DFT results

r²SCAN+rVV10 predicts that P21/c Hf0.5Zr0.5O2 with 6.25% of the cations replaced by La, charge-balanced by O vacancies at 1.56% site concentration (coherent with the (111) plane of the polar phase at +1% biaxial strain, in its own most stable orientation, one SQS supercell (Hf15Zr15La2O63)) (remark: not checked against measurements) has a ⟨ε^S⟩, static relative permittivity of 20.5, a strain-clamped static relative permittivity normal to the film, long axis at about 55° and twofold axis at about 55° to the normal, which lies in the obtuse angle of 21.6, a mean high-frequency relative permittivity of 4.87, a lowest principal static dielectric constant at constant strain of 18.2, an intermediate principal static κ at fixed strain of 20.9 and a largest eigenvalue of the static dielectric tensor at fixed strain of 22.4.
LDA predicts that Ruddlesden-Popper-type Ca3Hf2O7 ((001) film at +2% biaxial strain, space group Cmc21, the ideal Ruddlesden-Popper cell's axes a ≤ b, single domain at 0 K and fixed strain) (remark: not checked against measurements) has an isotropic average of the static dielectric tensor of 24.0, a static εr perpendicular to the film surface of 18.5, a static κ along the a axis of 26.8, a static εr along b of 26.8 and a static dielectric tensor component εcc of 18.5.
PBEsol gives HfO2, tetragonal, S.G. P42/nmc (epitaxial constraint: polar phase (101), biaxial strain +1%, orientation chosen by lowest energy for this phase) (remark: the same calculation in r2SCAN+rVV10 missed its lab check; functionals disagree widely) a ⟨ε^S⟩, static relative permittivity of 85.4, a clamped out-of-plane static dielectric constant, with the fourfold axis tilted about 45° from the normal of 66.4, a lowest principal static dielectric constant at constant strain of 17.7, an intermediate principal static κ at fixed strain of 112.4 and a largest eigenvalue of the static dielectric tensor at fixed strain of 126.2.
LDA gives P21/c Hf0.5Zr0.5O2 with 3.12% of the cations replaced by Sr, charge-balanced by O vacancies at 1.56% site concentration (coherent with the (001) plane of the polar phase at -3% biaxial strain, in its own most stable orientation, one SQS supercell (Zr16Hf15SrO63)) (remark: not checked against measurements) a ⟨ε^S⟩, static relative permittivity of 17.6, a clamped out-of-plane static dielectric constant with the long axis normal to the film and the 2-fold axis in-plane of 15.3, a mean high-frequency relative permittivity of 5.15, a lowest principal static dielectric constant at constant strain of 15.1, an intermediate principal static κ at fixed strain of 18.3 and a largest eigenvalue of the static dielectric tensor at fixed strain of 19.4.
PBEsol gives monoclinic (P21/c) Hf0.5Zr0.5O2 with Ge on 6.25% of the cation sites (clamped to the polar phase's (001) plane at +3% biaxial strain, in its own lowest orientation, one quasi-random Hf15Zr15Ge2O64 cell) (remark: not checked against measurements) a ⟨ε^S⟩, static relative permittivity of 20.0, a static out-of-plane κ at fixed strain, long and twofold axes in the film plane of 21.8, a mean high-frequency relative permittivity of 5.09, a lowest principal static dielectric constant at constant strain of 17.4, an intermediate principal static κ at fixed strain of 20.7 and a largest eigenvalue of the static dielectric tensor at fixed strain of 21.9.
PBEsol gives anatase TiO2 with 2 Sc for Ti and 2 Ta for Ti in 8 formula units (lowest arrangement found, stress-free, space group P-1, the ideal anatase cell's axes a ≤ b, single domain at 0 K and fixed strain) (remark: the same calculation in r2SCAN+rVV10 missed its lab check) an isotropic average of the static dielectric tensor of 43.1, a static κ along the a axis of 54.7, a static εr along b of 54.1 and a static dielectric tensor component εcc of 20.4.
PBEsol predicts that a rutile cell of 8 TiO2 formula units with substitution of 1 Al for Ti and 1 F for O (most stable configuration found, pseudomorphic (110) film on RuO2, Cm symmetry, parent rutile axes a ≤ b, monodomain, 0 K, fixed strain) (remark: the same calculation in r2SCAN+rVV10 missed its lab check; the cell is polar, so this may be a frozen ferroelectric's response; undoped rutile TiO2 comes out much too soft) has an isotropic average of the static dielectric tensor of 112, a static εr perpendicular to the film surface of 151, a static κ along the a axis of 109, a static εr along b of 109 and a static dielectric tensor component εcc of 117.
HSE06 predicts that orthorhombic Pca2₁ HfO2 with Ce on 6.25% of cation sites, the dopants ordered in consecutive neighbouring cation planes perpendicular to the polar phase's b axis (supercell of Hf30Ce2O64, σij = 0 for all components) has a ⟨ε^S⟩, static relative permittivity of 22.0, a low-frequency dielectric constant along [100], the long axis, at constant strain of 19.3, a static dielectric constant along b at fixed strain of 23.6 and a static k value along the polar c axis at fixed strain of 23.2.
r2SCAN gives P21/c HfO2 with 6.25% of the cations replaced by In, charge-balanced by O vacancies at 1.56% site concentration (coherent with the (001) plane of the polar phase at 0% biaxial strain, in its own most stable orientation, one SQS supercell (Hf30In2O63)) (remark: not checked against measurements) a ⟨ε^S⟩, static relative permittivity of 17.4, a clamped out-of-plane static dielectric constant with the long axis normal to the film and the 2-fold axis in-plane of 14.8, a mean high-frequency relative permittivity of 4.53, a lowest principal static dielectric constant at constant strain of 14.5, an intermediate principal static κ at fixed strain of 18.8 and a largest eigenvalue of the static dielectric tensor at fixed strain of 19.0.
LDA gives P21/c HfO2 with 3.12% of the cations replaced by Be, charge-balanced by O vacancies at 1.56% site concentration (coherent with the (001) plane of the polar phase at 0% biaxial strain, in its own most stable orientation, one SQS supercell (Hf31BeO63)) (remark: not checked against measurements) a ⟨ε^S⟩, static relative permittivity of 17.2, a clamped out-of-plane static dielectric constant with the long axis normal to the film and the 2-fold axis in-plane of 14.4, a mean high-frequency relative permittivity of 4.92, a lowest principal static dielectric constant at constant strain of 14.2, an intermediate principal static κ at fixed strain of 18.5 and a largest eigenvalue of the static dielectric tensor at fixed strain of 19.0.
r²SCAN+rVV10 with PBEsol's Born charges and ε∞ predicts that perovskite-phase SrTiO3 ((111) film clamped to the lattice of SrIrO3, space group Cc, pseudocubic axes a ≤ b ≤ c, single domain at 0 K and fixed strain) (remark: this method missed its lab check; a very soft mode makes the permittivity uncertain normal to the film; functionals disagree over twofold along one direction; functionals disagree on how polar it is; the cell is polar, so this may be a frozen ferroelectric's response; omits the quantum motion that keeps real SrTiO3 non-polar) has an isotropic average of the static dielectric tensor of 245, a static εr perpendicular to the film surface of 197, a static κ along the a axis of 168, a static εr along b of 284 and a static dielectric tensor component εcc of 284.
HSE06 predicts that tetragonal (P42/nmc) HfO2 with Nb on 12.5% of the cation sites and N on 6.25% of the anion sites (stress-free, one quasi-random Hf28Nb4O60N4 cell) (remark: the same calculation in r2SCAN+rVV10 missed its lab check; the tetragonal cell is distorted, and is tetragonal only on average) has a ⟨ε^S⟩, static relative permittivity of 40.1, a lowest principal static dielectric constant at constant strain of 18.8, an intermediate principal static κ at fixed strain of 47.0 and a largest eigenvalue of the static dielectric tensor at fixed strain of 54.6.